Calculated properties

| Crystal | Case | Method | Remark | Activation energy of the vacancy hop relative to Ni's own (barrier difference less binding) [eV] |
|---|---|---|---|---|
| substitutional vanadium on an nickel site in a-Ni55W45 | mean over sites | RPBE on r2SCAN geometries | the same calculation in r2SCAN missed its lab check; a learned potential made the glass; only 1 site gave a value; sites were chosen for an easy hop of the host's atom | -0.11 |